Computed values

Cl6 Ge1 Zn1, two-dimensional structure by GGA-PBEsol (remark: doubtful) → effective mass of electrons 2.55 mₑ
As3 Ga2 In4 Sb3 (C2) by r²SCAN → mean atomic volume 29.5 Å^3/atom
B2 In1 N2 Sb1 (P3m1), under 3 GPa by LDA → DOS within ~0.2 eV of E_F 0.126 states/eV per atom
ordered AlSe0.5S0.5, two-dimensional structure, +1.5% equibiaxial in-plane strain by GGA-PBEsol → ionization potential 5.96 eV